First-principles data

formula	symmetry	theory	energy of mixing from PbGe3SSe3 and PbGe3STe3 in the Pm structure [meV/atom]
PbGe₃STe₂Se	Pm	rev-vdW-DF2	-8.203